DFT results

Q: What does r²SCAN+rVV10 give for HfO2:(Sc,H) in the polar Pca2₁ phase, 6.25% cation-site Sc and 3.12% anion-site H (mechanically free, single SQS configuration Hf30Sc2O62H2, uniform polarization flip, spacer layers turn polar and polar layers turn into spacers) (remark: not checked against measurements; another path to the same state is lower)?
A: The switching barrier is 102.3 meV per formula unit.

Task: estimate the DFT-PBEsol result for polar orthorhombic (Pca21) HfO2 with Ca on 6.25% of the cation sites and compensating vacancies on 3.12% of the O sites ((111) film at -2% biaxial strain, one quasi-random Hf30Ca2O62 cell, uniform polarization reversal with the polar and spacer layers swapping roles) (remark: not checked against measurements).
Answer: switching barrier 65.9 meV per formula unit, energy of the reversed state relative to the start, with the dopants left in place 52.0 meV per formula unit and spontaneous polarization (half the charge switched along c) 50.1 μC/cm²